Computed values

formula; space group; system; method; remark; result
single Mg atom on Se-deficient freestanding monolayer 1H-WSe2, one Se atom removed from the top surface; -; relaxed adsorption configuration, approached from below; r²SCAN+rVV10; -; "Bader charge of Mg 0.98 e; Hirshfeld moment of Mg 0.65 μB; net spin moment 0 μB; shortest Mg-Se distance 2.71 Å"
amorphous In-Ga-Zn oxide (In:Ga:Zn = 3:1:2); -; "Zn atom (bonded to 4 O; 2.47 Å from the defect) at interstitial H (charge +1; as a hydroxyl; nearest metals Zn at 2.3 Å, Zn at 2.5 Å, Zn at 2.5 Å, In at 2.6 Å and In at 2.7 Å)"; r2SCAN; "such values missed their lab check; a learned potential made the glass"; "quadrupole coupling C_Q of ⁶⁷Zn 24.7 MHz; field-gradient asymmetry η 0.72"
SiH3CH3(ads) → SiH2CH3(ads) + H(ads) on Si-terminated IrSi(011) (axes b < a < c); -; -; harmonic transition-state theory on optB88-vdW//rev-vdW-DF2; "the same calculation in rev-vdW-DF2 missed its lab check on barriers; the saddle has no imaginary mode on a rigid slab; it probably has a faster way to split; the saddle is mainly another motion than the bond's breaking"; "log10 of the forward rate constant in s⁻¹ (200 °C) 12.0; log10 of the forward rate constant in s⁻¹ (300 °C) 12.1; log10 of the forward rate constant in s⁻¹ (400 °C) 12.1; log10 of the backward rate constant in s⁻¹ (300 °C, per site at unit coverages) 1.8; log10 of the reaction probability per collision from the gas (300 °C) -0.2"
HfZrO4; Pc; Y on Zr's site, polar orthorhombic phase, Hf and Zr in alternate (001) planes, charge -1, atom: Y with 7 O at 2.15 to 2.35 Å, part of the defect; r²SCAN ΔSCF; such values missed their lab check, which had only other elements; "core-level Y 3d binding-energy shift (relative to Y on Hf's site at charge -1) 0.02 eV; initial-state part of the Y 3d shift (relative to Y on Hf's site at charge -1) 0.01 eV; final-state (screening) part of the Y 3d shift (relative to Y on Hf's site at charge -1) 0.01 eV"
gas-phase reaction BCl2Br → BClBr + Cl; -; -; ωB97M-V//PBE0-D3(BJ); not checked against measurements; "bond dissociation enthalpy at 298 K 501.1 kJ/mol; Gibbs energy of reaction at 298 K and 1 bar 459 kJ/mol; Gibbs energy of reaction at 500 K and 1 bar 430 kJ/mol; Gibbs energy of reaction at 700 K and 1 bar 401 kJ/mol"
Co_Ni at the (110) twin boundary of MnP-type NiSi; -; one segregated atom for every 0.68 nm² of boundary; RPBE; "not checked against measurements; the fracture surfaces are metastable"; Rice-Wang change in the work of separation per solute atom (negative if embrittling) (solute left where the cleavage finds it) 0.45 eV
underdense amorphous InGaZnO4 of density 5.24 g/cm³; -; "O atom (bonded to 2 Ga and 1 Zn; 2.99 Å from the defect) at an O vacancy (charge +2; the missing O was bonded to 1 In, 1 Ga and 1 Zn; nearest metals Zn at 2.2 Å, Ga at 3.0 Å, Zn at 3.4 Å, In at 3.4 Å and Zn at 3.4 Å)"; r2SCAN; "not checked against measurements; a learned potential made the glass; the structure isn't a minimum in HSE06; includes a lasting rearrangement of the glass; without the cell's charged background, about 0.2 eV higher per unit of positive charge; with the core hole its sign may differ"; "initial-state O 1s binding-energy shift (relative to its element's mean in the defect-free film) 0.38 eV; initial-state O 1s binding-energy shift (relative to the same atom without the defect) -0.04 eV"
amorphous In-Ga-Zn oxide (In:Ga:Zn = 1:1:2); -; Zn atom (bonded to 4 O at 1.94 to 2.19 Å), defect-free, quenched sample 2; HSE06 on r²SCAN geometries; "such values missed their lab check; a learned potential made the glass"; quadrupole coupling C_Q of ⁶⁷Zn 26.0 MHz
rhombohedral GeP3; R-3m; cell and coordinates from the r²SCAN meta-GGA; r²SCAN + Boltzmann transport with a constant mean free path; this method missed its lab check; "ordinary weak-field Hall coefficient at 295 K (negative if electron-like) (field along a) -2.19 ×10⁻¹⁰ m³/C; ordinary weak-field Hall coefficient at 295 K (negative if electron-like) (field along c) -2.29 ×10⁻¹⁰ m³/C; ordinary weak-field Hall coefficient at 295 K (negative if electron-like) (averaged over directions) -2.22 ×10⁻¹⁰ m³/C"
cubic AlRu; Pm-3m; vacancy on the aluminum sublattice; RPBE + transition-state theory with r²SCAN vibrations; "the same calculation in r2SCAN missed its lab check on diffusion in compounds; its lowest form is Ru vacancy plus Ru on Al's site; uses lower magnetic states in which it wasn't relaxed"; log10 of the defect's own diffusion coefficient in cm²/s at 300 °C -23.9
clean TiN(100); -; "(2,4-dimethylpentadienyl)(ethylcyclopentadienyl)ruthenium adsorbed on a full inhibitor layer of acetic acid (bound by AcOH → C2H3O2* + ½ H2; 5.6 per nm²), 1.78 nm² supercell"; transition-state theory on optB88-vdW//r²SCAN+rVV10; "not checked against measurements; its electronic state is in doubt; with estimated vibrations"; "log10 of the rate constant of molecular desorption in s⁻¹ (150 °C) 11.3; log10 of the rate constant of molecular desorption in s⁻¹ (250 °C) 12.8"
NH3 on 1 ML H-capped Si(110) (one H atop each top Si); -; molecularly adsorbed at 0.80 per nm²; r²SCAN+rVV10; -; "shortest nonbonded distance from adsorbate N to surface Si 3.38 Å; largest change in N-H bond length on adsorption 0.001 Å"
Mo(CO)6 on F- and NH-terminated β-Si3N4(0001) (6.0 and 6.0 per nm², respectively); -; molecularly adsorbed at 0.67 per nm²; r²SCAN+rVV10; not checked against measurements; adsorption energy (negative if bound) -0.54 eV
isolated neutral Li–Rh atom pair; -; lowest electronic state identified; scalar-relativistic r²SCAN; -; energy of the next electron configuration found above the lowest (2 Å apart) 0.44 eV
hydroxylated bixbyite Y2O3(111), with 3.1 bridging OH per nm²; -; "Cl atom (in Cl3Hf; bonded to Hf, and to Y of the surface) of the adsorbed product of the step O-H* + HfCl4 → O-HfCl3* + HCl, coverage 0.52 per nm²"; HSE06 ΔSCF on r²SCAN+rVV10 geometries; "its lab check passed, but had no case like this; the product may have lower forms"; core-level Cl 2p3/2 binding energy (from the vacuum level of the adsorbate-free surface, calibrated to one measured line) 202.82 eV
amorphous In-Zn-O with In:Zn = 1:5; -; "H atom (of a hydroxyl; nearest O at 0.970 and 2.47 Å; its O has Zn at 2.06 Å (which has 4 O), Zn at 2.07 Å (4 O), Zn at 2.09 Å (4 O)) at interstitial H (charge +1; as a hydroxyl; nearest metals Zn at 2.4 Å, Zn at 2.5 Å, Zn at 2.5 Å, Zn at 2.6 Å and Zn at 2.7 Å)"; r2SCAN; "such values missed their lab check, which had only other elements; a learned potential made the glass; includes a lasting rearrangement of the glass"; "quadrupole coupling C_Q of ²H 0.293 MHz; field-gradient asymmetry η 0.04"
Ni(CH2CHCH2)Cp adsorbed on Al/Ni-terminated NiAl(110) precovered with 3.2 I per nm²; -; surface cell area 0.94 nm²; rev-vdW-DF2; this method missed its lab check on clean surfaces; "formation energy (against Ni(CH2CHCH2)Cp(g)) -0.68 eV; change in adsorption energy from the clean surface (positive if weaker) -0.08 eV"
Ni_4/α-cristobalite SiO2(101), F coverage 4.9 per nm²; -; best structure from the search, no reaction with the substrate; HSE06+D3(BJ)//r²SCAN+rVV10; "the same calculation in r2SCAN+rVV10 missed its lab check; the program warned about an electronic state"; binding energy per atom against free atoms (positive if bound) 1.65 eV
TaN; P-6m2; WC-type structure, under a constant hydrostatic tension of 2 GPa, in tension along [0001], other stresses relaxed, stress and strain counted from the hydrostatic state; r2SCAN; past the first instability in r2SCAN; "distance between the Ta-N neighbours that the load stretches most (at 32.5% tensile strain) 2.540 Å; distance between the Ta-N neighbours that the load stretches most (at 35% tensile strain) 2.568 Å; distance between the Ta-N neighbours that the load stretches most (at 37.5% tensile strain) 2.594 Å"
a-InGaZnO (In:Ga:Zn = 4:2:3); -; "Zn atom (bonded to 4 O; 3.99 Å from the defect) at interstitial H (charge +1; as a hydroxyl; nearest metals Ga at 2.4 Å, In at 2.7 Å, Ga at 2.8 Å, In at 2.8 Å and In at 2.8 Å)"; r2SCAN; "not checked against measurements; a learned potential made the glass; without the cell's charged background, about 0.2 eV higher per unit of positive charge; with the core hole its sign may differ"; "initial-state Zn 1s binding-energy shift (relative to its element's mean in the defect-free film) 0.10 eV; initial-state Zn 1s binding-energy shift (relative to the same atom without the defect) -0.09 eV"
free-standing HfO2 slab (parent phase: monoclinic P21/c, orientation: (-101), cation layers: 10); -; zero adsorbate coverage; r²SCAN+rVV10; "the same calculation in HSE06 missed its lab check; the k-mesh can miss a band edge"; ionisation energy (from the bulk band edge, mean of both faces) 7.00 eV
the reaction SiN(C(CH3)(NCH3))(CH3)* → Me-amd* + Si* on Sc/Si-terminated ScSi(010) (axes c < a < b); -; Me-amd: N,N'-dimethylacetamidinate; optB88-vdW//rev-vdW-DF2; "the same calculation in rev-vdW-DF2 missed its lab check; the program warned about an electronic state"; activation barrier from the adsorbed reactant 0.07 eV
ZrO2 (T phase, P42/nmc symmetry); -; lattice-matched to the polar phase's (001) plane under -2% biaxial strain, in its own preferred orientation by energy; HSE06 on r²SCAN+rVV10 geometries; not checked against measurements; calculated band gap 5.7 eV
0.25 ML O(hcp)/Ru(0001)-(2×2); -; Ru atom (bonded to 7 C, and to 3 Ru of the surface) of intact adsorbed tricarbonyl(1,3-cyclohexadiene)ruthenium, surface concentration Γ = 0.99 nm⁻²; RPBE ΔSCF on r²SCAN+rVV10 geometries; "not checked against measurements; less sure for a transition metal in a compound"; core-level Ru 3d5/2 binding-energy shift (relative to Ru bonded to 7 C in gaseous Ru(chd)(CO)3, after adding the adsorbate-free surface's work function) -1.52 eV
gaseous Ta(OMe)5; -; -; PBE0-D3(BJ); -; "dipole moment 0.89 D; HOMO energy -7.66 eV; calculated HOMO-LUMO gap 7.36 eV; zero-point energy 549.5 kJ/mol; standard entropy at 298 K 581 J/(mol K); harmonic wavenumber of the strongest infrared band 1147 cm-1"
Mg on the Al site at the (112)[1-10] symmetric tilt grain boundary in θ-CuAl2; -; replacing aluminum 0.9 Å from the grain-boundary plane, one solute atom for every 0.83 nm²; r2SCAN; not checked against measurements; segregation energy from a substitutional site in bulk CuAl2 (negative if bound) -0.37 eV
clean Ir(111); -; removal of one surface atom as Ir(g), 0.76 nm² surface cell; RPBE//r²SCAN+rVV10; "not checked against measurements; an upper bound"; removal energy (at the easiest site found, with any ligands taken from the surface) 8.04 eV
amorphous In-Ga-Zn oxide (In:Ga:Zn = 2:1:1); -; "Zn atom (bonded to 4 O; to 5 O without the defect; 1.96 Å from the defect) at an O vacancy holding one H (charge +1; as H on metal; the missing O was bonded to 1 In, 1 Ga and 2 Zn; nearest metals In at 1.9 Å, Zn at 2.0 Å, Zn at 2.1 Å, Ga at 2.2 Å and Ga at 3.6 Å)"; LAK on r²SCAN geometries; "such values missed their lab check; a learned potential made the glass"; quadrupole coupling C_Q of ⁶⁷Zn 27.9 MHz
bixbyite In2O3; Ia-3; complex formed by a germanium-on-indium substitution and the fluorine interstitial, charge +1, spin 1/2, on the In site with 6 O at a mean 2.18 Å, about C1 symmetry, nucleus: In with 1 F at 2.14 Å and 6 O at 2.14 to 2.29 Å, 2.29 Å from the atom with the most spin; HSE06; a lower, rearranged state exists; "quadrupole coupling eQVzz/h of ¹¹⁵In -113 MHz; field-gradient asymmetry η 0.85; net spin on the atom (in its Voronoi cell) -0.004 electrons; net s spin on the atom (in its PAW sphere) -0.002 electrons; net p spin on the atom (in its PAW sphere) -0.003 electrons; net d spin on the atom (in its PAW sphere) -0.001 electrons"
single Mn atom on freestanding pristine monolayer 1T-HfS2; -; -; rev-vdW-DF2 on r²SCAN+rVV10 geometries; not checked against measurements; barrier to pass through the sheet from where it lands 2.70 eV
OSG network (SiCOH) of composition Si27C18O45H54 with 1.5 silicon atoms per CH3 group; -; reaction Si-CH3 + HCl → Si-Cl + CH4 of one molecule with one Si-CH3 bond, lowest of all such bonds tested; r²SCAN+rVV10; "barely checked against measurements; the glass is a bond-switching model; probably about 0.2 eV too low, to judge by coupled cluster on molecules"; transition-state energy (relative to the free gas and the empty glass) 1.27 eV
amorphous Ga-Zn-O with Ga:Zn = 5:1; -; "Ga atom (bonded to 5 O; 3.90 Å from the defect) at an O vacancy holding one H (charge +1; as H on metal; the missing O was bonded to 2 Ga and 2 Zn; nearest metals Ga at 1.9 Å, Zn at 2.0 Å, Zn at 2.3 Å, Ga at 2.4 Å and Ga at 3.2 Å)"; HSE06 on r²SCAN geometries; "such values missed their lab check; a learned potential made the glass; the sign means little, as η is near 1"; quadrupole coupling C_Q of ⁷¹Ga 28.4 MHz